First-principles data

Formula	Symmetry	Case	Method	Remark	Energy relative to the ordered P4/mmm structure [meV atom⁻¹]
Ir3CuAl4	I4/mmm	I4/mmm order with 50% unlike pairs	DFT-HSE06	doubtful: it includes the strain energy of another functional's geometry	1.829
Fe6PtPd	C2/m	C2/m configuration	MACE-MPA-0 (machine-learned potential)	doubtful: the cells may differ in a second way, such as a distortion that only some of them made, so their differences needn't come from the stated change	-0.863
PbPd6Bi	Amm2	-	vdW-DF2	doubtful: it includes the strain energy of another functional's geometry	-0.151
InGaAs2	Fd-3m	-	DFT (LDA)	doubtful: it includes the strain energy of another functional's geometry	-28.35
Pd6AlSb	Amm2	-	DFT-HSE06	doubtful: it includes the strain energy of another functional's geometry	1.457
Pb2SeTe	Fd-3m	-	MACE-MPA-0 (machine-learned potential)	-	-29.82
Ba3CaS4	I4/mmm	-	DFT-HSE06	-	-4.859
Sc3RhCo2	I4/mmm	I4/mmm-ordered, unlike-pair fraction 56%	rMS-RPBEl	doubtful: it includes the strain energy of another functional's geometry	-12.79
Pd2AgCu3	I4/mmm	I4/mmm-ordered, unlike-pair fraction 67%	DFT-HSE06	doubtful: it includes the strain energy of another functional's geometry	-10.57
HfMn2Ni9	I4/mmm	I4/mmm-ordered, unlike-pair fraction 56%	PET-OMat-S (machine-learned potential)	-	9.202
Mg3NbIr4	Cmmm	-	DFT-HSE06	doubtful: it includes the strain energy of another functional's geometry	14.36
BaMg2LaFe	P4/mmm	Pmmm order	PET-OMat-S (machine-learned potential)	-	2.103
Sc4Ru3Pd	I4/mmm	-	revTPSS	doubtful: it includes the strain energy of another functional's geometry	0.601
Ti4FeCo3	I4/mmm	I4/mmm-ordered, unlike-pair fraction 50%	DFT-r2SCAN	doubtful: it includes the strain energy of another functional's geometry	-4.680
La2SbSe	Fd-3m	-	optB88-vdW	doubtful: it includes the strain energy of another functional's geometry	-11.31
Hf3Ru2Ni	I4/mmm	I4/mmm-ordered, unlike-pair fraction 67%	MS0	doubtful: it includes the strain energy of another functional's geometry	17.32
RuRh2In3	I4/mmm	I4/mmm-ordered, unlike-pair fraction 56%	DFT-r2SCAN	-	-10.60
SrCaBi6	Cmmm	Cmmm configuration	DFT-r2SCAN	doubtful: it includes the strain energy of another functional's geometry	0.099
NbPd6Cu	Cmmm	Cmmm configuration	DFT-HSE06	doubtful: it includes the strain energy of another functional's geometry	27.38
FrCsPtH2	P4/nmm	-	SCAN+rVV10	-	-0.563
Ca3PbSe4	Imma	-	DFT (LDA)	doubtful: it includes the strain energy of another functional's geometry	0.755
BaCa3Se4	Imma	-	DFT-HSE06	-	-3.673
Sc2AsSb	Imma	-	DFT-PBEsol	-	-25.14
CaYSe2	Fd-3m	-	DFT (LDA)	doubtful: it includes the strain energy of another functional's geometry	-0.660